| formula | symmetry | case | functional | remark | result |
|---|---|---|---|---|---|
| hcp Rh | P63/mmc | - | MS2 | - | density of states within about 0.2 eV of the Fermi level 1.622 states/eV per atom |
| rhombohedral Ga3Al2P3As2 | R3m | - | PET-OMAD-S+D3(BJ) (machine-learned potential) | without LO-TO splitting | top optical phonon 456 cm-1 |
| orthorhombic ZrGe | Cmcm | - | DFT (PBE) | - | energy of formation -0.58 eV/atom |
| SrCaNb2O6 | P4/mmm | - | DFT (PBE) | - | density of states within about 0.2 eV of the Fermi level 0.258 states/eV per atom; shear modulus (Hill average) 73.74 GPa; Young's modulus (Hill average) 194.1 GPa; elastic constant C11 356.4 GPa; elastic constant C12 84.64 GPa; elastic constant C13 87.92 GPa |
| tetragonal Cd2SSe | P4/nmm | - | DFT (LDA) | - | density of states within about 0.2 eV of the Fermi level 0.220 states/eV per atom |
| tetragonal TiNbCo6 | P4/mmm | - | DFT (LDA) | - | density of states within about 0.2 eV of the Fermi level 1.084 states/eV per atom |
| monoclinic Sn3S4Se2 | C2/m | ordered, space group C2/m, 50% unlike pairs | PBE+D3(BJ) | - | density 5.037 g/cm³; mean distance to the nearest neighbour 2.609 Å; lattice constant a 13.38 Å; lattice constant b 3.724 Å; lattice constant c 8.761 Å; β of the conventional cell 104.0 ° |
| Fe2S3 | R-3c | +1.6% biaxial strain in the (0001) plane | DFT (PBE) | - | mean in-plane stress, positive in tension 4.317 GPa |